Task: estimate the r2SCAN+rVV10//rev-vdW-DF2 result for B20 PtAl [P213].
Answer: formation energy from the elements -1.09 eV per atom
Experimentally, it has a formation enthalpy of -47.95 kcal/mol (298 K).

Q: What does DFT-HSE06 give for F_O in amorphous In-Ga-Zn-O (In:Ga:Zn = 1:1:2) (O site, d(Zn–O) = 1.92, 1.95 Å and d(In–O) = 2.11 Å in the defect-free cell) (remark: a learned potential made the glass; not checked against measurements; one site in one model; includes a lasting rearrangement of the glass)?
A: The (-/+) CTL below the CBM is -0.32 eV.

Task: estimate the r2SCAN+rVV10 result for a Hf atom (in C13H17Hf; bonded to 11 C, and to O of the surface) of the adsorbed product of the step O-H* + Hf(MeCp)2Me(OMe) → O-Hf(MeCp)2Me* + MeOH on hydroxylated monoclinic HfO2(-111) surface (2.3 terminal OH/nm², 2.3 bridging OH/nm²) (θ = 0.76 nm⁻²) (remark: the product may have lower forms).
Answer: Hf-C bond length (min) 2.27 Å, length of the longest hafnium–carbon bond 2.61 Å, adsorbate–surface Hf–O bond length 1.95 Å and vertical offset Δz from the highest non-H atom of the pre-adsorption surface 1.9 Å

Task: estimate the transition-state theory on rev-vdW-DF2//r2SCAN+rVV10 result for the reaction O-H* + Ru(acac)3 → O-Ru(acac)2* + Hacac (Ru(acac)3 = tris(acetylacetonato)ruthenium) at a full inhibitor layer of acetic acid (bound by AcOH + OH* → C2H3O2* + H2O; 3.4 per nm²), less one molecule per cell, on a-SiO2 slab with 4.1 surface OH per nm² (lateral cell area 1.45 nm², under 10 Pa of gas) (remark: not checked against measurements; from a constrained structure, not a true saddle; one patch of a glass that a learned potential made; the slab has a lower form; the top may be a constrained point on the way into the layer; with estimated vibrations).
Answer: log10 kr (reverse reaction, kr in s⁻¹) at 250 °C 4.3 and log10 of the reactive uptake coefficient at 250 °C -17.5

Task: estimate the DFT-r2SCAN result for an O atom (bonded to 1 In, 1 Ga and 2 Zn; 3.68 Å from the defect) at interstitial H (charge -1; as a hydroxyl; nearest metals Ga at 2.4 Å, In at 2.5 Å, Zn at 2.6 Å, In at 2.7 Å and Zn at 2.7 Å) in a-InGaZnO4 model prepared by cooling at 270 K/ps (remark: such values missed their lab check; a learned potential made the glass; it may ionize in a larger cell; metals trap two of the electrons, and in HSE06 such forms are almost never as stable as charge +1; includes a lasting rearrangement of the glass).
Answer: ¹⁷O quadrupole coupling constant (C_Q) 2.09 MHz and quadrupolar asymmetry 0.85

Task: estimate the transition-state theory on rev-vdW-DF2//r2SCAN+rVV10 result for HfCl4 adsorbed on a full inhibitor layer of 3-hexyne (bound by hexyne → C6H9* + ½ H2; 3.2 per nm²), less one molecule per cell, on bare Ru(0001) surface (lateral cell area 1.57 nm², under 10 Pa of gas) (remark: not checked against measurements; it binds more strongly between the inhibitors; rates may be too high at low temperature; with estimated vibrations).
Answer: log10 of the equilibrium fractional coverage by the intact molecule at 250 °C, ignoring reactions -10.0

Task: estimate the DFT-PBEsol result for monoclinic (P21/c) Hf0.5Zr0.5O2 with Gd on 6.25% of the cation sites and compensating vacancies on 1.56% of the O sites (clamped to the polar phase's (111) plane at +2% biaxial strain, in its own lowest orientation, one quasi-random Hf15Zr15Gd2O63 cell) (remark: not checked against measurements).
Answer: ΔE vs. polar Pca21 film -5.8 meV per formula unit

Q: What does r2SCAN+SOC give for intermetallic Mg3In [P6_3/mmc] (relaxed using the r2SCAN functional)?
A: The average carrier speed at the Fermi level is 10.2 ×10⁵ m/s.

Q: What does scalar-relativistic ωB97M-V give for an isolated pair of neutral P and Cr atoms (lowest electronic state found, spin-unrestricted) (remark: unlike r2SCAN's)?
A: The 2M_S at R = 0.8 Å is 1.

Task: estimate the r2SCAN+rVV10 result for the reaction Si-O + H2O → Si-OH + H-O of one molecule with one Si-O bond in amorphous SiOCN containing 11 atomic percent hydrogen (modeled as Si40O40N18C10H14) (for one 1.68 Å Si–O bond selected for low transition-state energy, attacked Si coordinated by 2 O and 2 C, leaving O by 2 Si, Si–O–Si angle 133°) (remark: this method missed its lab check on reaction energies; the glass is a bond-switching model; the attacked bond doesn't fully break).
Answer: ΔEr with respect to the isolated gas molecule and the empty glass host (exothermic if < 0) 0.21 eV

Q: What does HISS give for oxygen vacancy near the a-ZrO2/a-Al2O3 interface (in a-ZrO2 1.8 Å from interface 1, at a site bound to 4 Zr, Fermi energy at the a-ZrO2 valence-band edge, against the isolated O2 molecule) (remark: one site in one model; a lower structure may be missing; not checked against measurements)?
A: The defect formation energy E_f for q = +2 is -4.33 eV.

Task: estimate the HSE06 on r2SCAN geometries result for an O atom (bonded to 1 In and 3 Zn; 3.04 Å from the defect) at an O vacancy (charge 0; the missing O was bonded to 4 Zn; nearest metals Zn at 1.7 Å, Zn at 1.8 Å, Zn at 2.0 Å, Zn at 2.1 Å and Zn at 2.8 Å) in amorphous phase of In-Ga-Zn-O with 1:1:4 cation stoichiometry (remark: such values missed their lab check; a learned potential made the glass).
Answer: ¹⁷O quadrupole coupling constant (C_Q) -3.92 MHz

Q: What does DFT-r2SCAN give for an N dangling bond (backed by two Ga and one Al) with added H near the interface of SiO2 on the polar faces of Al0.25Ga0.75N (1.1 Å into the Al0.25Ga0.75N from interface 2, the N face, (000-1), of Al0.25Ga0.75N against SiO2) (remark: one site in one model; a lower structure may be missing; not checked against measurements)?
A: The binding energy (positive if bound) relative to interstitial H 4.8 Å into the Al0.25Ga0.75N (Fermi level at the VBM of Al0.25Ga0.75N) is 2.10 eV, the binding energy (positive if bound) relative to interstitial H 4.8 Å into the Al0.25Ga0.75N (Fermi level at mid-gap of Al0.25Ga0.75N) is 3.34 eV and the binding energy (positive if bound) relative to interstitial H 4.8 Å into the Al0.25Ga0.75N (Fermi level at the CBM of Al0.25Ga0.75N) is 2.23 eV.

Q: What does ωB97X-D3(BJ) give for gaseous CoH(OSiF(OSiH3)2)Cp(CO) (remark: a species has a lower, rearranged form)?
A: The total dipole moment is 6.07 D.

Q: What does RPBE//rev-vdW-DF2 give for SiCl3F(ads) → SiCl3(ads) + F(ads) on Si-terminated C54-phase TiSi2(111) (remark: DFT didn't follow the whole path; the reactant is unbound in this method, so this means little)?
A: The forward activation barrier from the adsorbed reactant is 1.00 eV.

Task: estimate the DFT (LDA) result for multilayer MoSe2 with 5 layers in AbA-CaC-AbA-CaC-AbA registry (anion positions in capital letters, lowest atomic plane first) (remark: not checked against measurements).
Answer: valence band edge referenced to the upper vacuum level -5.211 eV and E_CBM − E_vac (top side) -4.389 eV

Q: What does DFT (LDA) give for wurtzite-structure AlN with 8.33% of its cation sites occupied by B ((0001)-oriented film at -3% epitaxial strain, biaxial, one Al44B4N48 special quasirandom structure, uniform switching through the hexagonal layered (h-BN-type) phase)?
A: The half the switched polarization along c is 155.4 μC cm⁻².

Task: estimate the B3LYP-D4/C-PCM result for the intermediate in the aqueous cleavage of the Ga-As bond of GaCl2(H2O)-AsH2 (a cluster model of GaAs) by acid hydrolysis with H3O⁺ (3 further explicit waters, etchant at 1 mol/L, hydrolysis; at this point: with the bond whole and no new group other than water on the metal).
Answer: Ga(central)–As(leaving) bond length 2.457 Å

Task: estimate the detailed balance with unit sticking on optB88-vdW//rev-vdW-DF2 result for CH3NCH2 adsorbed on the Al/Sc termination of Al3Sc(111) (remark: the same calculation in rev-vdW-DF2 missed its lab check on binding energies).
Answer: log10 of the rate constant for desorption in s⁻¹ at 200 °C -3.7, log10 of the rate constant for desorption in s⁻¹ at 300 °C 0.0 and log10 of the rate constant for desorption in s⁻¹ at 400 °C 2.6

Task: estimate the B2GP-PLYP-D3(BJ)//ωB97X-D3(BJ) result for gaseous GeMe3(SiH3) (name: trimethyl(silyl)germane) (remark: not checked against measurements).
Answer: vertical ionisation energy (VIE) 9.37 eV and adiabatic ionisation potential (AIP) 8.44 eV

Task: estimate the transition-state theory on rev-vdW-DF2//r2SCAN+rVV10 result for the reaction Hf(NMe2)4 → C8H23HfN4* + H* (by C-H scission; Hf(NMe2)4 = tetrakis(dimethylamido)hafnium) at a full inhibitor layer of 1,3-dimethylimidazol-2-ylidene (bound by IMe → C5H7N2* + ½ H2; 3.4 per nm²), less one molecule per cell, on bare Cu(111) surface (lateral cell area 1.48 nm², under 10 Pa of gas) (remark: not checked against measurements; a product has no bond to the surface, and might desorb; from a constrained structure, not a true saddle; its electronic state is in doubt; the inhibitors move aside, over an unknown barrier; with estimated vibrations).
Answer: log10 kr (reverse reaction, kr in s⁻¹) at 250 °C 10.8

Q: What does scalar-relativistic Hartree-Fock give for the vanadium–platinum neutral-atom pair in isolation (lowest electronic state found, head-on collision, vs. center-of-mass energy) (remark: not checked against measurements; lacks spin-orbit coupling, which matters here)?
A: The distance of closest approach at 1 eV is 2.000 Å, the distance of closest approach at 3 eV is 1.829 Å, the distance of closest approach at 10 eV is 1.573 Å, the distance of closest approach at 30 eV is 1.335 Å and the distance of closest approach at 100 eV is 1.081 Å.

Q: What does RPBE//rev-vdW-DF2 give for CHCHC(O)CHCHC* → CCHCHC(O)CHC* + H* on Mo(110) (remark: not checked against measurements)?
A: The energy of reaction with all species adsorbed separately is -0.19 eV.

Task: estimate the RPBE//rev-vdW-DF2 result for the reaction CH2OH* → HCHO* + H* on Al/Co-terminated CoAl(110).
Answer: forward activation barrier from the adsorbed reactant 0.65 eV